a mean-field microkinetic model on rev-vdW-DF2 (worse than guessing on published processes) gives thermal atomic layer deposition of Mo on Mo(321) from Mo(CO)6 and O3, with Mo(CO)6 dosed first (doses: 10 Pa for 2 s then 100 Pa for 10 s, with 5 s purges) (remark: this model missed its lab check; the growth of metal is probably false, as such processes give oxides; every site acts as a step edge in the model; the model has no sink for the precursor's carbon, so any that stays limits growth; saturation is unsure, as dense layers rebuild the surface; by-products leave only because the model's crowding weakens their binding; unlimited, CVD-like growth from an endless supply of gas, with solid C favoured) a net per-cycle Mo growth at 400 °C of 14000 atoms/nm².

a mean-field microkinetic model on rev-vdW-DF2 (worse than guessing on published processes) predicts that thermal ALD MoSi2 from Mo(CO)6 + Si2H6 (in that order) on Mo/Si-terminated tetragonal MoSi2(110) (doses: 10 Pa for 2 s then 100 Pa for 10 s, with 5 s purges) (remark: this model missed its lab check; growth from the precursor alone may be false; the model has no sink for the precursor's carbon, so any that stays limits growth; no growth of MoSi2, with solid SiO2 favoured; that may be false, as this functional puts deposition too far uphill) has a net per-cycle Mo growth at 200 °C of 0.070 atoms/nm² and a net per-cycle Si growth at 200 °C of 0.14 atoms/nm².

a mean-field microkinetic model on rev-vdW-DF2 (worse than guessing on published processes) gives Mo((CH3)3CN)2(N(CH3)2)2/Si2H6 thermal ALD of Mo3Si on the Si-terminated Mo3Si(110) surface (doses: 10 Pa for 2 s then 100 Pa for 10 s, with 5 s purges) (remark: this model missed its lab check; growth from the precursor alone may be false; the model has no sink for the precursor's carbon, so any that stays limits growth; saturation is unsure, as dense layers rebuild the surface; unlimited, CVD-like growth from an endless supply of gas, off the film's composition, with solid Si3N4 favoured; the precursor alone deposits more if its residues can form a compound) a net per-cycle Mo growth at 300 °C of 0.89 atoms/nm² and a net per-cycle Si growth at 300 °C of 1.8 atoms/nm².

a mean-field microkinetic model on optB88-vdW//rev-vdW-DF2 (worse than guessing on published processes) gives Mo5Si3-on-Mo5Si3(110) thermal ALD (Si-terminated starting surface, Mo(CO)6 pulse then Si2H6 pulse) (doses: 10 Pa for 2 s then 100 Pa for 10 s, with 5 s purges) (remark: this model missed its lab check; growth from the precursor alone may be false; the model has no sink for the precursor's carbon, so any that stays limits growth; unlimited, CVD-like growth from an endless supply of gas, off the film's composition, with solid SiC favoured) a net per-cycle Mo growth at 300 °C of 0.45 atoms/nm² and a net per-cycle Si growth at 300 °C of 0.89 atoms/nm².

a mean-field microkinetic model on r2SCAN+rVV10//rev-vdW-DF2 (worse than guessing on published processes) gives thermal ALD of Mo2N on Mo/N-terminated β-Mo2N(001) from MoBr4, then N2H4 (doses: 10 Pa for 2 s then 100 Pa for 10 s, with 5 s purges) (remark: this model missed its lab check; the model lacks some of a nitride's states, so a lack of growth may be false; growth from the precursor alone may be false; saturation is unsure, as dense layers rebuild the surface; no growth of Mo2N; that may be false, as this functional puts deposition too far uphill) a net per-cycle Mo growth at 100 °C of 0.00 atoms/nm², a net per-cycle N growth at 100 °C of 0.00 atoms/nm², a net per-cycle Mo growth at 200 °C of 0.00 atoms/nm², a net per-cycle N growth at 200 °C of 0.00 atoms/nm², a net per-cycle Mo growth at 300 °C of 0.00 atoms/nm² and a net per-cycle N growth at 300 °C of 0.00 atoms/nm².